Calculated properties

tetragonal Cu2MnSiSe4 (space group I-42m)
functional: r2SCAN+rVV10
crystallographic density D_x: 5.11 g/cm³
cohesive energy: 3.92 eV/atom

HfTaVB6 (space group P63/mmc)
functional: r²SCAN
formation energy: -0.81 eV/atom

Mg2ZnWO6 (space group R3)
functional: r²SCAN
net magnetization: 0.00 μ_B/atom

monoclinic dimanganese trioxide (space group C2/m), double counting: following, kelvin: 600
functional: PBEsol+DMFT at 600 K, paramagnetic
paramagnetic bandgap E_g calculated with DMFT: 1.4 eV
largest screened local moment along one axis from paramagnetic DMFT: 3.9 μ_B
largest equal-time local moment along one axis in DMFT: 3.96 μ_B
measured: Mn2O3 (ζ, perovskite, P-1): band gap = 0.45 eV (direct)

HgAuSCl (space group P21/m)
functional: HSE06
computed energy band gap: 3.31 eV

KAgPtF6 (space group P312)
functional: r²SCAN
net magnetization: 0.00 μ_B/atom

cubic dicesium sodium hexacyanocobaltate (space group Fm-3m)
functional: r2SCAN+rVV10
K_0: 28 GPa

monoclinic Li2MnF5 (space group C2/c)
functional: r2SCAN+rVV10
largest atomic magnetic moment: 3.24 μ_B
μ_0M_s: 0.00 T
energy advantage of parallel spin alignment over the best alternative arrangement: -13 meV per magnetic atom

triclinic VICl2 (space group P-1)
functional: r2SCAN+U
formation energy: -1.18 eV/atom

tetragonal K2CoFeO4 (space group I-4)
functional: r2SCAN+U
crystallographic density D_x: 3.51 g/cm³
energy above the lowest-energy combination of other phases: 7 meV/atom

tetragonal lithium aluminum disulfide (space group I-42d)
functional: r²SCAN
mean atomic volume: 19.8 Å³ per atom

monoclinic Ag3BiCl6 (space group C2/m)
functional: r²SCAN
net magnetization: 0.00 μ_B/atom

orthorhombic Pd(CN)2 (space group Fdd2)
functional: r2SCAN+rVV10
mean atomic volume: 17.0 Å³ per atom

trigonal Li2LuCuCl6 (space group P-31c)
functional: HSE06
computed energy band gap: 4.77 eV

trigonal FeAl2RhO6 (space group P3m1)
functional: the learned potential PET-OMATPES, at its own relaxed structure and not DFT's
mean atomic volume of the MLFF-optimized structure: 9.99 Å³ per atom
MLIP formation energy (MLIP-relaxed structures): -2.155 eV/atom
machine-learned force field energy above the hull of competing phases at MLFF-optimised geometries: 103 meV/atom

cubic CoRuP (space group F-43m)
functional: r²SCAN
formation energy: -0.40 eV/atom